Simulation summary

When BaSrSnTe3 (space group C2/m) is calculated with PBEsol, the transverse speed of sound in a polycrystal is 1.859 km/s and the elastic Debye temperature is 185.6 K.
We ran PET-MAD-S 1.6 (machine-learned potential) on Cs2AgAuTiS4 (space group C222) and found that its transverse speed of sound in a polycrystal is 1.799 km/s and its elastic Debye temperature is 196.4 K.
We ran PET-OMAD-S (machine-learned potential) on Ti4Pt4Sn3Si (space group P-43m) and found that its transverse speed of sound in a polycrystal is 2.424 km/s and its elastic Debye temperature is 304.7 K.
When Hg2Zn2SeS3 (space group C2) is calculated with PET-OMAD-S (machine-learned potential), the transverse speed of sound in a polycrystal is 1.883 km/s and the elastic Debye temperature is 222.2 K.